Simulation summary

Task: estimate the PET-OMAD-S (machine-learned potential) result for In3Al3PAs5 (space group P3m1) (-1.5% biaxial strain in the (0001) plane).
Answer: total energy per atom referenced to zero strain 4.564 meV atom⁻¹ and mean in-plane stress (negative in compression) -1.986 GPa

Q: What does r²SCAN give for trigonal Mg3Sb2 (+1% biaxial strain in the (11-20) plane, other dimensions held)?
A: The total energy per atom referenced to zero strain is 1.669 meV atom⁻¹ and the mean in-plane stress (negative in compression) is 1.012 GPa.

Q: What does PET-OMat-S (machine-learned potential) give for ordered Si1.5Ge0.5C (space group Imm2, #44) (-4.5% biaxial strain in the (001) plane, other dimensions held)?
A: The total energy per atom referenced to zero strain is 60.52 meV atom⁻¹ and the mean in-plane stress (negative in compression) is -17.55 GPa.

Q: What does GGA-PBEsol give for a freestanding sheet of In6Se5S (+2% uniaxial strain along a shortest lattice vector, other dimensions held)?
A: The total energy per atom referenced to zero strain is 2.297 meV atom⁻¹ and the uniaxial stress (tension positive) is 1.057 N/m.

Task: estimate the GGA-PBE result for Ba3BPO3 (space group P63/mmc, #194) (-1% biaxial strain in the (0001) plane).
Answer: total energy per atom referenced to zero strain 1.733 meV atom⁻¹ and mean in-plane stress (negative in compression) -1.214 GPa

Q: What does PET-OMat-S (machine-learned potential) give for MgZnSSe (space group P3m1, #156) (+3% biaxial strain in the (0001) plane, other dimensions held)?
A: The total energy per atom referenced to zero strain is 14.86 meV atom⁻¹ and the mean in-plane stress (negative in compression) is 3.179 GPa.

Task: estimate the PET-OMAD-S (machine-learned potential) result for LaAgPb5 (space group P4/mmm, #123) (-0.75% biaxial strain in the (001) plane).
Answer: total energy per atom referenced to zero strain 0.319 meV atom⁻¹ and mean in-plane stress (negative in compression) -0.210 GPa

Q: What does GGA-PBEsol give for TlSe-type InGaSe2 (space group I4/mcm) (+0.75% biaxial strain in the (110) plane)?
A: The total energy per atom referenced to zero strain is 0.545 meV atom⁻¹ and the mean in-plane stress (negative in compression) is 0.529 GPa.

Task: estimate the PET-OMAD-S (machine-learned potential) result for Al6AsP2Sb3 (space group Cm) (+1.6% uniaxial strain along [001]).
Answer: total energy per atom referenced to zero strain 1.710 meV atom⁻¹ and axial stress under uniaxial loading (tensile positive) 1.373 GPa

Task: estimate the GGA-PBEsol result for In2GaAlSb4 (space group P-4m2, #115) (+1.2% biaxial strain in the (001) plane).
Answer: total energy per atom referenced to zero strain 1.868 meV atom⁻¹ and mean in-plane stress (negative in compression) 0.782 GPa

Q: What does SevenNet-l3i5+D3(BJ) (machine-learned potential) give for 3R-WS2 (space group R3m) (+1% biaxial strain in the (10-10) plane)?
A: The total energy per atom referenced to zero strain is 1.264 meV atom⁻¹ and the mean in-plane stress (negative in compression) is 1.152 GPa.

Q: What does PET-OMat-S (machine-learned potential) give for Fe2CoPt5Ni2 (space group P4mm) (+1% biaxial strain in the (100) plane, other dimensions held)?
A: The total energy per atom referenced to zero strain is 3.778 meV atom⁻¹ and the mean in-plane stress (negative in compression) is 4.344 GPa.